## In3 O6 Sc1 (space group R3), +1.5% shear deformation between [1-100] and [11-20]
SevenNet-0 (machine-learned potential) results
strain-induced change in total energy: 0.520 meV atom⁻¹
shear component of the stress tensor: 0.857 GPa

## ordered Hf0.75Zr0.25O2 (space group Amm2), -0.8% uniaxial deformation along [010]
PET-OMAD-S (machine-learned potential) results
strain-induced change in total energy: 0.547 meV atom⁻¹
σ_uniaxial (tensile > 0): -1.997 GPa

## K1 La1 O6 Sn2 (space group P4/mmm), (001) in-plane biaxial strain of +0.8%
r2SCAN results
strain-induced change in total energy: 1.517 meV atom⁻¹
average in-plane normal stress (+ tensile, − compressive): 2.603 GPa

## ordered W0.75Mo0.25O3 (space group Pmm2), -3% uniaxial deformation along [010]
SevenNet-0 (machine-learned potential) results
strain-induced change in total energy: 7.689 meV atom⁻¹
σ_uniaxial (tensile > 0): -5.621 GPa